First-principles data

r2SCAN gives Sc13Hf2 [P-1] a ΔHf of 0.09 eV/atom.
r²SCAN+rVV10 gives BCl3 [P63/m] a ΔHf of -1.17 eV/atom.
r2SCAN gives Cs2OsO2F4 [I4/mmm] a ΔHf of -2.25 eV/atom.
r2SCAN predicts that Sr2Ge3O8 [C2/m] has a ΔHf of -2.31 eV/atom.
r²SCAN+U gives AlCrF6 [No. 225] a ΔHf of -3.44 eV/atom.
r2SCAN predicts that Mo3Al4Si2 [No. 5] has a ΔHf of -0.33 eV/atom.
r2SCAN predicts that Co3Pt5 [No. 65] has a ΔHf of -0.13 eV/atom.
r²SCAN+rVV10 gives GdCI [C2/m] a ΔHf of -1.04 eV/atom.
r2SCAN predicts that Sc2InGa [No. 123] has a ΔHf of -0.59 eV/atom.
r²SCAN+rVV10 gives Tl2HgSnBr4 [No. 12] a ΔHf of -0.76 eV/atom.
r2SCAN predicts that Na2LiCuF6 [No. 14] has a ΔHf of -2.57 eV/atom.
r²SCAN+rVV10 predicts that NaCeAgSe3 [No. 11] has a ΔHf of -1.30 eV/atom.
r2SCAN gives Sr2Pd3GaSb4 [P-4m2] a ΔHf of -0.73 eV/atom.
r2SCAN gives NbV5Ga2 [No. 55] a ΔHf of -0.20 eV/atom.
r²SCAN+rVV10 gives Rb2SrCeS4 [No. 10] a ΔHf of -1.98 eV/atom.
r2SCAN gives PdPtGa [No. 62] a ΔHf of -0.62 eV/atom.